First-principles data

Q: What does ωB97M-V//ωB97X-D3(BJ) give for the gas-phase dissociation FeCp(NH2)⁻ → Fe(NH2)⁻ + Cp (remark: not checked against measurements)?
A: The dissociation energy at 0 K is 3.25 eV.

Q: What does ωB97M-V//ωB97X-D3(BJ) give for the gas-phase dissociation BCl3(thf)⁺ → BCl2(thf) + Cl⁺ (thf: tetrahydrofuran) (remark: not checked against measurements)?
A: The dissociation energy at 0 K is 8.50 eV.

Task: estimate the ωB97M-V//ωB97X-D3(BJ) result for TeF$_{3}$⁺ formation from gaseous TeF$_{4}$⁺ by neutral loss of F (remark: not checked against measurements).
Answer: dissociation energy at 0 K 0.62 eV

Q: What does ωB97M-V//ωB97X-D3(BJ) give for the gas-phase dissociation AlH2(vinyl)⁺ → AlH2⁺ + C2H3 (remark: not checked against measurements)?
A: The dissociation energy at 0 K is 1.62 eV.

Task: estimate the ωB97M-V//ωB97X-D3(BJ) result for the gas-phase dissociation PH2(NHMe)⁺ → PH2⁺ + NHMe (remark: not checked against measurements).
Answer: dissociation energy at 0 K 4.56 eV

Q: What does ωB97M-V//ωB97X-D3(BJ) give for the gas-phase dissociation AlMe2(NHtBu)⁻ → AlMe2 + NHtBu⁻ (remark: not checked against measurements; the ion is at best metastable)?
A: The dissociation energy at 0 K is 3.38 eV.

Task: estimate the ωB97M-V//ωB97X-D3(BJ) result for the gas-phase fragmentation of NFCl⁺ to Cl⁺ and neutral NF (remark: not checked against measurements).
Answer: dissociation energy at 0 K 4.39 eV

Task: estimate the ωB97M-V//ωB97X-D3(BJ) result for the gas-phase dissociation Ru(MeCp)(dmpd)⁺ → Ru(dmpd)⁺ + MeCp (dmpd: 2,4-dimethylpentadienyl) (remark: not checked against measurements).
Answer: dissociation energy at 0 K 4.39 eV

Q: What does ωB97M-V//ωB97X-D3(BJ) give for the gas-phase dissociation GaMe3(C2H4)⁻ → GaMe2(C2H4)⁻ + CH3 (remark: not checked against measurements)?
A: The dissociation energy at 0 K is 2.04 eV.

Task: estimate the ωB97M-V//ωB97X-D3(BJ) result for the gas-phase dissociation GeH2Cl⁺ → GeH2⁺ (as loosely held pieces) + Cl (remark: not checked against measurements).
Answer: dissociation energy at 0 K 3.77 eV

Q: What does ωB97M-V//ωB97X-D3(BJ) give for the gas-phase dissociation TaF4(NHtBu)⁻ → TaF3(NHtBu) + F⁻ (remark: not checked against measurements)?
A: The dissociation energy at 0 K is 3.70 eV.

Task: estimate the ωB97M-V//ωB97X-D3(BJ) result for the gas-phase dissociation Nb(vinyl)F4⁺ → Nb(vinyl)F3 + F⁺ (remark: not checked against measurements).
Answer: dissociation energy at 0 K 12.96 eV

Q: What does ωB97M-V//ωB97X-D3(BJ) give for the gas-phase dissociation BMeBr2⁻ → BMeBr⁻ + Br (remark: not checked against measurements)?
A: The dissociation energy at 0 K is 3.80 eV.

Task: estimate the ωB97M-V//ωB97X-D3(BJ) result for the gas-phase dissociation HfCp(NH2)⁻ → Hf(NH2) + Cp⁻ (remark: not checked against measurements).
Answer: dissociation energy at 0 K 2.75 eV

Q: What does ωB97M-V//ωB97X-D3(BJ) give for the gas-phase dissociation Ga(O2CH)3⁻ (rearranged) → Ga(O2CH)2 + O2CH⁻ (remark: not checked against measurements)?
A: The dissociation energy at 0 K is 2.09 eV.

Task: estimate the ωB97M-V//ωB97X-D3(BJ) result for the gas-phase dissociation AlMe2Et⁺ → AlMe2⁺ + C2H5 (remark: not checked against measurements).
Answer: dissociation energy at 0 K 1.02 eV

Q: What does ωB97M-V//ωB97X-D3(BJ) give for the gas-phase dissociation WO2Et2⁺ (rearranged) → WO2Et + C2H5⁺ (remark: not checked against measurements)?
A: The dissociation energy at 0 K is 1.69 eV.

Task: estimate the ωB97M-V//ωB97X-D3(BJ) result for the gas-phase dissociation MoOCl(NEt2)⁺ → MoCl(NEt2) + O⁺ (remark: not checked against measurements).
Answer: dissociation energy at 0 K 12.87 eV

Q: What does ωB97M-V//ωB97X-D3(BJ) give for PbCl$_{2}$⁻(g) → PbCl⁻(g) + Cl(g) (remark: not checked against measurements)?
A: The dissociation energy at 0 K is 3.96 eV.

Task: estimate the ωB97M-V//ωB97X-D3(BJ) result for FeOBr$_{2}$⁻(g) → FeBr$_{2}$⁻(g) + O(g) (remark: not checked against measurements; unsure, as CCSD(T) disagrees).
Answer: dissociation energy at 0 K 3.93 eV

Task: estimate the ωB97M-V//ωB97X-D3(BJ) result for the gas-phase dissociation Rh(SiH3)(CO)3⁻ → Rh(CO)3 + SiH3⁻ (remark: not checked against measurements).
Answer: dissociation energy at 0 K 2.94 eV

Q: What does ωB97M-V//ωB97X-D3(BJ) give for the gas-phase dissociation InH(OMe)⁻ → InH⁻ + OCH3 (remark: not checked against measurements)?
A: The dissociation energy at 0 K is 3.34 eV.

Q: What does ωB97M-V//ωB97X-D3(BJ) give for the gas-phase dissociation SeCl(OMe)⁺ → SeCl⁺ + OCH3 (remark: not checked against measurements)?
A: The dissociation energy at 0 K is 2.90 eV.

Q: What does ωB97M-V//ωB97X-D3(BJ) give for the gas-phase dissociation ScCp3⁻ → ScCp2 + Cp⁻ (remark: not checked against measurements)?
A: The dissociation energy at 0 K is 1.86 eV.

Q: What does ωB97M-V//ωB97X-D3(BJ) give for TiH$_{3}$(SH)⁻(g) → TiH$_{2}$(SH)⁻(g) + H(g) (remark: not checked against measurements)?
A: The dissociation energy at 0 K is 2.75 eV.

Task: estimate the ωB97M-V//ωB97X-D3(BJ) result for the gas-phase dissociation BBr3(NCMe)⁺ → BBr2(NCMe)⁺ + Br (NCMe: acetonitrile) (remark: not checked against measurements).
Answer: dissociation energy at 0 K 0.41 eV

Task: estimate the ωB97M-V//ωB97X-D3(BJ) result for the gas-phase dissociation Hdmae⁺ → NMe2 + CH2CH2OH⁺ (rearranged) (parent molecule: 2-dimethylaminoethanol) (remark: not checked against measurements).
Answer: dissociation energy at 0 K 2.08 eV

Q: What does ωB97M-V//ωB97X-D3(BJ) give for the gas-phase dissociation HfH(iPr)3⁻ → Hf(iPr)3⁻ + H (remark: not checked against measurements; the ion is at best metastable)?
A: The dissociation energy at 0 K is 3.09 eV.

Q: What does ωB97M-V//ωB97X-D3(BJ) give for gas-phase fragmentation of the WBr4⁻ anion to WBr3⁻ and atomic bromine (remark: not checked against measurements)?
A: The dissociation energy at 0 K is 3.50 eV.

Task: estimate the ωB97M-V//ωB97X-D3(BJ) result for the gas-phase dissociation InCl2(OtBu)⁺ → InCl2 + OtBu⁺ (rearranged) (remark: not checked against measurements; the ion is at best metastable).
Answer: dissociation energy at 0 K -0.29 eV

Task: estimate the ωB97M-V//ωB97X-D3(BJ) result for the gas-phase dissociation Ir(MeCp)(CO)2⁺ → Ir(MeCp)(CO) + CO⁺ (remark: not checked against measurements; a ground state's spin is unsure).
Answer: dissociation energy at 0 K 9.84 eV

Q: What does ωB97M-V//ωB97X-D3(BJ) give for the gas-phase dissociation GeMe3Cl⁻ (in loosely held pieces) → GeMe3⁻ + Cl (remark: not checked against measurements; the ion is at best metastable; a dipole-bound anion wouldn't show in this basis)?
A: The dissociation energy at 0 K is 2.86 eV.